Calculated properties

crystal  space group  case  theory  out-of-plane strain normal to (0001) [%]
trigonal Ag1 F2 H1 Li2  P-3m1  (0001) biaxial strain, ε = +1.5%  GGA-PBEsol  -0.790
rhombohedral antimony sulfide  R-3m  (0001) biaxial strain, ε = +0.75%  PBE+D3(BJ)  -0.775